First-principles data

NbTeI (R3m) by r²SCAN+rVV10 -> enthalpy of formation -0.61 eV/atom
Ca4GeTe5 (#166) by r²SCAN+rVV10 -> enthalpy of formation -1.51 eV/atom
Hf5N4 (#164) by DFT (r2SCAN) -> enthalpy of formation -1.73 eV/atom
LaAl2N3 (#36) by r²SCAN+rVV10 -> enthalpy of formation -1.61 eV/atom